LaSbOSe2 (space group P4/nmm) | r2SCAN+rVV10 | visible transmittance T_vis at a film thickness of 10 nm 40 %
Sn5Se7 (space group C2/m) | HSE06+SOC | undoped Seebeck coefficient at 300 K in the density-of-states scattering model 21 uV/K
CaIrPtSi2 (space group I-4m2) | r2SCAN | main component Vzz of the EFG tensor at Ir -11.5 ×10²¹ V/m² | asymmetry parameter η of the Ir EFG tensor 0.00
RbCdAuS2 (space group Pcca), free holes | HSE06+SOC | maximum PF/τ at 600 K with a Seebeck coefficient of at least 100 μV/K in magnitude 13 ×10¹⁰ W/(m K² s)
PdPtAu (space group C2/m) | r2SCAN | main component Vzz of the EFG tensor at Au -1.94 ×10²¹ V/m² | asymmetry parameter η of the Au EFG tensor 0.82 | abs(CQ) for Au 25.6 MHz | highest zero-field quadrupole resonance frequency of the Au nuclei 14.2 MHz
Mn2Ni9Al (space group P4/mmm) | r2SCAN+SOC | MCA constant -0.18 MJ/m³ | magnetic anisotropy ΔE -0.015 meV per magnetic atom
NaFeV2O7 (space group C2) | r2SCAN+SOC | MCA constant 0.0051 MJ/m³ | magnetic anisotropy ΔE 0.0045 meV per magnetic atom
monolayer In2Se3-up stacked on monolayer BiTeI | r2SCAN+rVV10 with HSE06 band edges (remark: this method failed a lab check: barrier for holes) | hole barrier from the bottom layer into the top layer 0.564 eV
CeHf3O8 (space group P-1) | GW (G0W0@r2SCAN) | calculated lowest direct bandgap 4.11 eV | Z(VBM) 0.75 | CBM quasiparticle weight Z 0.59 | calculated SOC-corrected band gap 4.01 eV | calculated smallest direct gap including spin–orbit coupling (SOC) 4.01 eV
CaSbTe2F (space group P4/nmm) | r2SCAN+rVV10 | abs(CQ) for Sb 45.7 MHz | highest zero-field quadrupole resonance frequency of the Sb nuclei 13.7 MHz
Sc2TaCo2 (space group Immm) | r2SCAN+SOC | MCA constant 0.34 MJ/m³ | magnetic anisotropy ΔE 0.090 meV per magnetic atom
amorphous Hf2Nb2O9 gate dielectric on GaN | r2SCAN (remark: a learned potential made the glass) | ρ (insulator) 6.002 g/cc | high-frequency dielectric constant of the insulator 4.048
Na2Zn(PO4)(OH) (space group P2_1/c), evaluated at temperature T = 300 K | r2SCAN | phononic part of the thermal conductivity 1.6 W/mK | lattice thermal conductivity without isotope scattering 1.6 W/mK | κL at 100 nm grain size 1.4 W/mK | thermal diffusivity of the lattice 0.67 mm²/s | heat-capacity-weighted mean anharmonic linewidth relative to frequency (%) 4.4
SrPO3F (space group P2_1/c), evaluated at temperature T = 600 K | r2SCAN | lattice thermal conductivity along the a axis within a single 100 nm grain 1.3 W/mK | lattice thermal conductivity along the b axis within a single 100 nm grain 1.4 W/mK | κL along c in a single 100 nm grain 1.3 W/mK
BaV2TeO8 (space group P2_1/c), antisite Te on the vanadium sublattice (Te_V), 4e site, x = 0.49, y = 0.16, z = 0.41, in the growth limit that most favours the defect | r2SCAN with HSE06 band edges (remark: further charges may be stable) | defect formation energy of the +1 charge state for EF at the valence band edge -0.45 eV
Fe5Pt6Ge (space group Immm) | r2SCAN+SOC | MCA constant 1.30 MJ/m³ | magnetic anisotropy ΔE 0.27 meV per magnetic atom | magnetocrystalline anisotropy field μ₀H_A 2.7 T | magnetic hardness parameter κ 1.04 | upper bound on (BH)_max 301 kJ/m³